Calculated properties

Q: What does PBE0-D3(BJ) on r²SCAN+rVV10 geometries give for the reaction Si-H + H2 → Si-H + H2 of one molecule with one Si-H bond in hydrogenated amorphous silicon carbonitride (a-SiCN:H, 39 at.% H, Si36N22C28H54 cell) (Si–H 1.48 Å, one bond taken as typical, target Si bearing 1 H, 1 N and 2 C, outgoing H linked to 1 Si) (remark: not checked against measurements; the glass is a bond-switching model)?
A: The initial-state energy (molecule next to the bond) referenced to the free gas and the bare glass is -0.16 eV.

Task: estimate the rev-vdW-DF2 result for the reaction Al(CH3CH(CH2)CH3)(CH2CHCH2)* → Al(CH3CH(CH2)CH3)* + CH2CHCH2* on Al/Rh-terminated RhAl(110).
Answer: breaking Al-C bond distance at the TS 2.86 angstrom, magnitude of the TS imaginary frequency with the slab atoms held fixed 68 1/cm, transition-state net Bader charge of the adsorbate 0.34 e and zero-point energy correction to the forward activation energy 0.00 eV